DFT results

ORb$_{2}$SSeZn$_{2}$ in Cm, monoclinic; MACE-MPA-0 (machine-learned potential); V/N: 24.2 Å^3/atom
KAg2PSe4 in I-42m; HSEsol; V/N: 25.3 Å^3/atom